First-principles data

BEEF-vdW gives Os₂FeTi₅O (P4/mmm) (compare: mixture) a formation energy calculated with the BEEF-vdW functional of -0.971 eV/atom, a standard deviation σ_BEEF of the formation energy E_f of 0.099 eV/atom, a spread in the energy relative to the mixture of competing phases of 10 meV per atom and a fraction of the ensemble in which it is lower in energy than the mixture of competing phases of 0.00 %.